Computed values

[HSE06] near-interface O vacancy complexed with 2 H atoms at o-HfO2(100)/a-SiO2, depth into orthorhombic HfO2 from interface 1: 0.7 Å (remark: one site in one model; this method missed its lab check): transition level above valence band of orthorhombic HfO2 (+2/0) = 4.36 eV, transition level above valence band of orthorhombic HfO2 (0/-1) = 5.71 eV